Calculated properties

| Crystal | Symmetry | System | Theory | Remark | Result |
|---|---|---|---|---|---|
| Ni11Ge2Te4 | P4mm | - | r2SCAN+SOC | - | near-Fermi-level density of states (DOS, window half-width ≈ 0.4 eV) 0.697 states/eV per atom |
| intermetallic Fe3Co3Pd2Ni4 | Cm | +1.2% uniaxial strain along [100] | PBEsol | - | near-Fermi-level density of states (DOS, window half-width ≈ 0.4 eV) 1.123 states/eV per atom; DOS spin polarization near EF -57.67 %; max. atomic spin moment ms 2.577 Bohr magnetons; elastic strain energy 1.109 meV per atom; uniaxial stress (tension positive) 2.625 GPa |
| Zr2TiTaSi8 | P2 | - | PBE | - | near-Fermi-level density of states (DOS, window half-width ≈ 0.4 eV) 0.255 states/eV per atom |
| Pb3Ge8C | Pm | - | LDA | - | near-Fermi-level density of states (DOS, window half-width ≈ 0.4 eV) 0.296 states/eV per atom |
| hafnium niobium silicide (HfNb3Si8) | C222 | - | LAK | - | near-Fermi-level density of states (DOS, window half-width ≈ 0.4 eV) 0.271 states/eV per atom |
| V2CrTa3C6 | C2/m | +2.4% biaxial strain in the (100) plane | PBEsol | - | near-Fermi-level density of states (DOS, window half-width ≈ 0.4 eV) 0.479 states/eV per atom; DOS spin polarization near EF 9.88 %; max. atomic spin moment ms 1.624 Bohr magnetons; mean in-plane stress (negative in compression) 14.68 GPa |
| ruthenium cobalt nickel silicide (RuCo2Ni2Si10) | I4mm | at 12 GPa | PBE | - | near-Fermi-level density of states (DOS, window half-width ≈ 0.4 eV) 0.260 states/eV per atom |
| BaLaLi10 | Pmmm | on the lattice of BaLaAg10 | PBEsol | - | near-Fermi-level density of states (DOS, window half-width ≈ 0.4 eV) 0.845 states/eV per atom |
| ruthenium palladium silicide (RuPdSi4) | R-3m | +1% biaxial strain in the (0001) plane, other dimensions held | PBE | - | near-Fermi-level density of states (DOS, window half-width ≈ 0.4 eV) 0.363 states/eV per atom; elastic strain energy 2.801 meV per atom; mean in-plane stress (negative in compression) 2.888 GPa |
| Zr2TiMoSe8 | P2/m | - | vdW-DF-cx | doubtful: the average over energy may be far from the value at the Fermi level itself, and can even change the other way | near-Fermi-level density of states (DOS, window half-width ≈ 0.4 eV) 0.459 states/eV per atom |
| intermetallic Mg6AuAg | I4/mmm | - | r2SCAN+D4 | - | near-Fermi-level density of states (DOS, window half-width ≈ 0.4 eV) 0.314 states/eV per atom |
| PdSe2 | Pa-3 | - | PBE+D2 | - | near-Fermi-level density of states (DOS, window half-width ≈ 0.4 eV) 0.579 states/eV per atom |
| tantalum ditelluride | Cmce | on the lattice of ReTe2 | LDA | - | near-Fermi-level density of states (DOS, window half-width ≈ 0.4 eV) 0.597 states/eV per atom |
| ordered Hf0.2Zr0.8S2 | R-3m | - | LDA | - | near-Fermi-level density of states (DOS, window half-width ≈ 0.4 eV) 0.252 states/eV per atom |
| vanadium platinum selenide (VPt3Se8) | P2/m | - | r²SCAN | - | near-Fermi-level density of states (DOS, window half-width ≈ 0.4 eV) 0.278 states/eV per atom; DOS spin polarization near EF 39.90 %; max. atomic spin moment ms 1.729 Bohr magnetons |
| cobalt nickel silicide (Co3NiSi8) | Pmmm | +1% uniaxial strain along [001] | LDA | - | near-Fermi-level density of states (DOS, window half-width ≈ 0.4 eV) 0.284 states/eV per atom |
| intermetallic PdAu | Imm2 | - | PBE | doubtful: the average over energy may be far from the value at the Fermi level itself, and can even change the other way | near-Fermi-level density of states (DOS, window half-width ≈ 0.4 eV) 0.729 states/eV per atom |
| hafnium vanadium carbide (HfV4C3) | P6_3/mmc | - | r²SCAN | - | near-Fermi-level density of states (DOS, window half-width ≈ 0.4 eV) 0.668 states/eV per atom |
| SnSi7C4Ge4 | P3m1 | at 20 GPa | r²SCAN | doubtful: the cells may differ in a second way, such as a distortion that only some of them made, so their differences needn't come from the stated change | near-Fermi-level density of states (DOS, window half-width ≈ 0.4 eV) 0.245 states/eV per atom |
| copper nickel oxide (CuNiO2) | P2/m | on the lattice of MnNiO2 | LDA | - | near-Fermi-level density of states (DOS, window half-width ≈ 0.4 eV) 1.016 states/eV per atom; max. atomic spin moment ms 0.000 Bohr magnetons |
| niobium molybdenum tantalum sulfide (NbMo2TaS8) | P-6m2 | at 2 GPa | PBE+D3(BJ) | doubtful | near-Fermi-level density of states (DOS, window half-width ≈ 0.4 eV) 0.346 states/eV per atom |
| Fe9CoPt2 | P2/m | - | PBEsol | - | near-Fermi-level density of states (DOS, window half-width ≈ 0.4 eV) 0.824 states/eV per atom; DOS spin polarization near EF -39.34 %; max. atomic spin moment ms 2.746 Bohr magnetons |
| Hf2TaNbC4 | C2/m | +2.25% shear strain between [010] and [100] | r²SCAN | - | near-Fermi-level density of states (DOS, window half-width ≈ 0.4 eV) 0.277 states/eV per atom; elastic strain energy 4.114 meV per atom; shear stress 5.013 GPa |
| indium copper oxide (InCuO) | C2/c | at 5 GPa | r²SCAN | doubtful: the average over energy may be far from the value at the Fermi level itself, and can even change the other way | near-Fermi-level density of states (DOS, window half-width ≈ 0.4 eV) 0.171 states/eV per atom |
| intermetallic AgCu2In | P3m1 | - | PBEsol | doubtful | near-Fermi-level density of states (DOS, window half-width ≈ 0.4 eV) 0.257 states/eV per atom |
| intermetallic NbWAl10 | P312 | - | rSCAN | doubtful | near-Fermi-level density of states (DOS, window half-width ≈ 0.4 eV) 0.277 states/eV per atom |
| Fe3Co4Ni2Sn3 | P-3m1 | - | LDA | - | near-Fermi-level density of states (DOS, window half-width ≈ 0.4 eV) 1.162 states/eV per atom; DOS spin polarization near EF -57.90 %; max. atomic spin moment ms 2.776 Bohr magnetons |
| intermetallic V2Al5 | P4/mbm | +1% biaxial strain in the (001) plane | PBEsol | - | near-Fermi-level density of states (DOS, window half-width ≈ 0.4 eV) 0.613 states/eV per atom; elastic strain energy 2.844 meV per atom; mean in-plane stress (negative in compression) 2.721 GPa |
| cadmium mercury selenide (Cd5HgSe6) | P-3m1 | on the lattice of Cd5HgS6 | LDA | doubtful | near-Fermi-level density of states (DOS, window half-width ≈ 0.4 eV) 0.226 states/eV per atom |
| intermetallic Ru2RhAl3 | Pmmm | - | r²SCAN | doubtful | near-Fermi-level density of states (DOS, window half-width ≈ 0.4 eV) 0.506 states/eV per atom |
| ruthenium cobalt nickel silicide (Ru2Co2NiSi10) | R3m | +0.75% uniaxial strain along [0001] | PBE | - | near-Fermi-level density of states (DOS, window half-width ≈ 0.4 eV) 0.353 states/eV per atom; elastic strain energy 0.524 meV per atom; uniaxial stress (tension positive) 1.686 GPa |
| AlB5N3P3 | Amm2 | at 6 GPa | r2SCAN+rVV10 | doubtful | near-Fermi-level density of states (DOS, window half-width ≈ 0.4 eV) 0.117 states/eV per atom |